Computed values

compound  space group  method  result
rhombohedral Sn5Te6  R-3m  r²SCAN+rVV10  thermal-conductivity-weighted median phonon mean free path at room temperature from r2SCAN BTE calculations 17.3 nm; four-phonon contribution to the total scattering rate of heat-carrying phonons at room temperature (BTE, r2SCAN) 10.1 %
orthorhombic ScTeS  Cmcm  r²SCAN+rVV10  thermal-conductivity-weighted median phonon mean free path at room temperature from r2SCAN BTE calculations 30.6 nm; four-phonon contribution to the total scattering rate of heat-carrying phonons at room temperature (BTE, r2SCAN) 9.3 %
Al2CoO4 spinel  -  r2SCAN  thermal-conductivity-weighted median phonon mean free path at room temperature from r2SCAN BTE calculations 82.6 nm; four-phonon contribution to the total scattering rate of heat-carrying phonons at room temperature (BTE, r2SCAN) 2.7 %
beta-Al2TiO5  Cmcm  r2SCAN  thermal-conductivity-weighted median phonon mean free path at room temperature from r2SCAN BTE calculations 88.9 nm; four-phonon contribution to the total scattering rate of heat-carrying phonons at room temperature (BTE, r2SCAN) 8.0 %
Ba6Ga2O  P21/c  r2SCAN  thermal-conductivity-weighted median phonon mean free path at room temperature from r2SCAN BTE calculations 24.2 nm; four-phonon contribution to the total scattering rate of heat-carrying phonons at room temperature (BTE, r2SCAN) 10.8 %
cubic Gd2CaO4  Fd-3m  r2SCAN  thermal-conductivity-weighted median phonon mean free path at room temperature from r2SCAN BTE calculations 147.0 nm; four-phonon contribution to the total scattering rate of heat-carrying phonons at room temperature (BTE, r2SCAN) 4.5 %
Y2CSe  R-3m  r2SCAN  thermal-conductivity-weighted median phonon mean free path at room temperature from r2SCAN BTE calculations 23.7 nm; four-phonon contribution to the total scattering rate of heat-carrying phonons at room temperature (BTE, r2SCAN) 7.4 %
tetragonal IrNa4O4  I4/m  r2SCAN  thermal-conductivity-weighted median phonon mean free path at room temperature from r2SCAN BTE calculations 18.5 nm; four-phonon contribution to the total scattering rate of heat-carrying phonons at room temperature (BTE, r2SCAN) 12.4 %
stannite HgCu2GeTe4  -  r2SCAN  thermal-conductivity-weighted median phonon mean free path at room temperature from r2SCAN BTE calculations 92.4 nm; four-phonon contribution to the total scattering rate of heat-carrying phonons at room temperature (BTE, r2SCAN) 18.8 %
orthorhombic Gd2BaS4  Pnma  r2SCAN  thermal-conductivity-weighted median phonon mean free path at room temperature from r2SCAN BTE calculations 36.0 nm; four-phonon contribution to the total scattering rate of heat-carrying phonons at room temperature (BTE, r2SCAN) 4.9 %
tetragonal SnIn2Se  I-42d  r²SCAN+rVV10  thermal-conductivity-weighted median phonon mean free path at room temperature from r2SCAN BTE calculations 98.1 nm; four-phonon contribution to the total scattering rate of heat-carrying phonons at room temperature (BTE, r2SCAN) 20.3 %
tetragonal In3CuSb2Te2  P-4m2  r2SCAN  thermal-conductivity-weighted median phonon mean free path at room temperature from r2SCAN BTE calculations 103.6 nm; four-phonon contribution to the total scattering rate of heat-carrying phonons at room temperature (BTE, r2SCAN) 17.9 %
KCuScTe3  Cmcm  r2SCAN  thermal-conductivity-weighted median phonon mean free path at room temperature from r2SCAN BTE calculations 8.1 nm; four-phonon contribution to the total scattering rate of heat-carrying phonons at room temperature (BTE, r2SCAN) 15.9 %
hexagonal InMg2N  P63/mmc  r2SCAN  thermal-conductivity-weighted median phonon mean free path at room temperature from r2SCAN BTE calculations 11.4 nm; four-phonon contribution to the total scattering rate of heat-carrying phonons at room temperature (BTE, r2SCAN) 12.2 %; r2SCAN gain in phonon thermal conductivity at room temperature with all elements monoisotopic 5.31 %
tetragonal Hg2CuBSe4  I-4  r2SCAN  thermal-conductivity-weighted median phonon mean free path at room temperature from r2SCAN BTE calculations 23.8 nm; four-phonon contribution to the total scattering rate of heat-carrying phonons at room temperature (BTE, r2SCAN) 26.8 %
trigonal VMg2O3  P-3m1  r2SCAN  thermal-conductivity-weighted median phonon mean free path at room temperature from r2SCAN BTE calculations 26.6 nm; r2SCAN four-phonon scattering fraction for heat-carrying modes at room temperature 7.03 %
BaMn2Bi2  P-3m1  r2SCAN  thermal-conductivity-weighted median phonon mean free path at room temperature from r2SCAN BTE calculations 45.8 nm; four-phonon contribution to the total scattering rate of heat-carrying phonons at room temperature (BTE, r2SCAN) 11.7 %
tetragonal GeMoO4  I41md  r2SCAN  thermal-conductivity-weighted median phonon mean free path at room temperature from r2SCAN BTE calculations 57.4 nm; four-phonon contribution to the total scattering rate of heat-carrying phonons at room temperature (BTE, r2SCAN) 2.8 %
cubic ordered Hg0.75Cd0.25Te  P-43m  r²SCAN+rVV10  thermal-conductivity-weighted median phonon mean free path at room temperature from r2SCAN BTE calculations 6.1 nm; four-phonon contribution to the total scattering rate of heat-carrying phonons at room temperature (BTE, r2SCAN) 51.0 %
rhombohedral NiGeF6  R-3  r2SCAN  thermal-conductivity-weighted median phonon mean free path at room temperature from r2SCAN BTE calculations 30.0 nm; four-phonon contribution to the total scattering rate of heat-carrying phonons at room temperature (BTE, r2SCAN) 9.6 %
Mn2InCr3Se8  R-3m  r2SCAN  thermal-conductivity-weighted median phonon mean free path at room temperature from r2SCAN BTE calculations 117.4 nm; r2SCAN four-phonon scattering fraction for heat-carrying modes at room temperature 5.49 %
MgNiGe2O6  C2/c  r2SCAN  thermal-conductivity-weighted median phonon mean free path at room temperature from r2SCAN BTE calculations 92.4 nm; four-phonon contribution to the total scattering rate of heat-carrying phonons at room temperature (BTE, r2SCAN) 3.1 %; proportion of κ_lat remaining with grain-boundary scattering in 50 nm grains at room temperature (r²SCAN meta-GGA) 44.1 %
monoclinic RuGd2LiO6  P21/c  r2SCAN  thermal-conductivity-weighted median phonon mean free path at room temperature from r2SCAN BTE calculations 42.0 nm; four-phonon contribution to the total scattering rate of heat-carrying phonons at room temperature (BTE, r2SCAN) 6.6 %